Computed values

At the ωB97X-D3(BJ) level, gaseous CoCp(CO)(thf) (name: carbonyl(cyclopentadienyl)(tetrahydrofuran)cobalt) (remark: a ground state's spin is unsure) shows a spin population (Hirshfeld) of coordinated CO of -0.08 and a Hirshfeld spin population on the tetrahydrofuran ligand of 0.05.